Computed values

Formula & Case & Functional & Remark & Energy cost of removing a neutral bromine atom with all atomic positions fixed [eV] \\
\hline
Si(100)-(2×1), with one H on each dimer atom, then modified (H replaced by Br: 0.8 per nm²) & recoil ejection of Br from the surface, kick along the outward normal to the Br atom, which has 1 Br-Si bond to the surface and is outermost, 1.18 nm² cell at 0 K & r²SCAN+rVV10 on r²SCAN geometries & the same calculation in r2SCAN missed its lab check on differences between elements' cohesive energies & 3.78 \\